orthorhombic WMnMg2N4 [Pmn2_1, #31] by HSE06 => atomic volume 12.9 Å3/atom
Zn3TeO6 [C2/c] by r²SCAN => atomic volume 11.5 Å3/atom
orthorhombic V2SiO6 [Pnma, #62] by r2SCAN+U => atomic volume 10.5 Å3/atom
orthorhombic Mo2S5 [Cmcm, #63] by r2SCAN+rVV10 => atomic volume 20.8 Å3/atom
rhombohedral ZrCaP2 [R-3m, #166] by r²SCAN => atomic volume 21.3 Å3/atom
rhombohedral Bi4Ag2Se7 [R-3m, #166] by r2SCAN+D4 => atomic volume 26.7 Å3/atom
orthorhombic W3TiSi2 [Fdd2, #43] by r²SCAN => atomic volume 14.6 Å3/atom
trigonal Zr2AlMnO5N [P31m, #157] by r2SCAN+U => atomic volume 11.8 Å3/atom
YAu3S3 [Pccm] by r2SCAN+rVV10 => atomic volume 26.3 Å3/atom
Co2InAlO6 [P21/c] by r2SCAN+U => atomic volume 9.4 Å3/atom
hexagonal Re2WC2 [P6_3/mmc, #194] by r²SCAN => atomic volume 11.1 Å3/atom
rhombohedral ordered CuTe0.2S0.8 [R3m, #160] by r2SCAN+rVV10 => atomic volume 18.0 Å3/atom